DFT results

| compound | system | functional | remark | result |
|---|---|---|---|---|
| the reaction Ru(chd)(CO)3* → Ru(cyclo[CH2CHCHCHCHCH])(CO)3* + H* on Ru(0001) precovered with 10.1 O per nm² | 1.59 nm² cell, chd: 1,3-cyclohexadiene | RPBE//rev-vdW-DF2 | the top lies below the separated reactants or products | reverse reaction barrier with respect to separately adsorbed products -0.28 eV; TS energy vs. gas-phase reactant 0.94 eV |
| HCOOH(ads) → COOH(ads) + H(ads) on Mo(110) at an O precoverage of 6.2 nm⁻² | 1.12 nm² cell | optB88-vdW//rev-vdW-DF2 | the same calculation in rev-vdW-DF2 missed its lab check on clean surfaces' barriers; the barrier may be too high, as the path starts above the reactants' lowest state; the layer rearranges into a higher form than its reference, and a lower one may exist | reverse reaction barrier with respect to separately adsorbed products 0.88 eV; E_TS(covered) − E_TS(clean), both relative to the gas phase 0.48 eV |
| reaction Al(N(CH3)3)* → Al* + N(CH3)3* on Rh(111) precovered with 9.9 AlCl per nm² | 1.01 nm² cell | optB88-vdW//rev-vdW-DF2 | the same calculation in rev-vdW-DF2 missed its lab check on clean surfaces' barriers; the layer rearranges into a higher form than its reference, and a lower one may exist; the saddle has no imaginary mode on a rigid slab; the surface itself rearranges | reverse reaction barrier with respect to separately adsorbed products 0.88 eV |
| reaction Sc(Cp)* → Sc(cyclo[CCHCHCHCH])* + H* on Al/Sc-terminated Al3Sc(111) precovered with 13.8 Al per nm² | 1.16 nm² cell | optB88-vdW//rev-vdW-DF2 | the same calculation in rev-vdW-DF2 missed its lab check on clean surfaces' barriers; the surface itself rearranges | reverse reaction barrier with respect to separately adsorbed products 1.32 eV |